Pb₂HgSn₃S₆ (C2/m) / HSE06 hybrid DFT (remark: doubtful) / hole effective mass (harmonic mean over directions): 0.719 m_0
InGa₃AlP₅ (R3m) / DFT (PBEsol) / polycrystalline transverse sound velocity: 3.396 km s⁻¹ / θD from the mean sound velocity: 406.1 K
Cd₃Mg₃S₅Te (P3m1) / DFT (PBEsol) / calculated band-gap energy: 0.19 eV
KVBr₄Cl₂ (I4̄m2) / r2SCANh (remark: doubtful: it includes the strain energy of another functional's geometry) / enthalpy of mixing ΔH_mix from the F4̄3m end members KVCl₆ and KVBr₆: -4.257 meV/atom
SrMgZnGa₂ (I4̄m2) / DFT (PBEsol) (remark: without LO-TO splitting) / top zone-centre optical mode: 248 cm^-1
ScRhPtAu (Pmmm) / HISS / polycrystalline transverse sound velocity: 2.469 km s⁻¹ / θD from the mean sound velocity: 327.0 K
PdCuBiO (P4/nmm) / r2SCAN meta-GGA (remark: without LO-TO splitting) / top zone-centre optical mode: 538 cm^-1
Ca₄TeSI₂ (P2/m) / HSE06 hybrid DFT / electronic density of states near the Fermi level (within about 0.4 eV): 0.418 states/eV per atom